Calculated properties

With DFT-r2SCAN, we obtain for Li3O12PaTi4 [No. 204] a conduction-band effective mass of 1.00 m_e.